Calculated properties

| crystal | space group | functional | average Hf-site bond length (first coordination sphere) [Å] |
|---|---|---|---|
| Hf2Pt2S2Te5Se | Cm | DFT (PBEsol) | 2.390 |
| monoclinic SnHf$_4$O$_9$ | C2, No. 5 | r2SCAN meta-GGA | 2.028 |